{"compound": "PtSnTiS6", "space_group": "P3m1", "system": "-1.6% biaxial strain in the (0001) plane", "method": "r²SCAN+rVV10", "cell volume per atom [Å³/atom]": 20.2}
{"compound": "Ti3PbO7", "space_group": "P21/m", "system": "-1.5% uniaxial strain along [010]", "method": "LDA", "theoretical lowest direct bandgap [eV]": 2.289}
{"compound": "C32H16B2Co2O8", "space_group": "P-1", "system": "+3.6% uniaxial strain along [100], other dimensions held", "method": "DSH", "theoretical bandgap energy [eV]": 4.38}
{"compound": "VBiCl6", "space_group": "R-3", "system": "+2% uniaxial strain along [0001], other dimensions held", "method": "LDA", "net magnetic moment μ [μB per atom]": 0.25}